* Al-for-Co substitution at the CSL interface of CoAl(110) and 3C-SiC(111) (Si-terminated), interface supercell with 8:11 surface cells, twist 12.4°, SiC strain components 3.1% and -3.3%, 1 antisite atom per 0.90 nm²: RPBE (remark: not checked against measurements; an idealized interface, with no sites tried inside the SiC; the host has moments that may be an artifact; the interface was relaxed in a higher electronic state) segregation energy from a substitutional site in bulk CoAl (negative if bound) (most stable site) -1.08 eV